* Pd at an Cu site in a-Cu50Zr50, avg. over sites: RPBE on r2SCAN geometries (remark: not checked against measurements; a learned potential made the glass; sites were chosen for an easy hop of the host's atom) binding energy of the solute–V_Cu pair at neighbouring sites (positive = bound) 0.12 eV
* P at an Cu site in a-Cu50Ta50, avg. over sites: RPBE on r2SCAN geometries (remark: not checked against measurements; a learned potential made the glass; only 1 site gave a value; sites were chosen for an easy hop of the host's atom) binding energy of the solute–V_Cu pair at neighbouring sites (positive = bound) 0.14 eV, migration barrier into a neighboring Cu vacancy 1.51 eV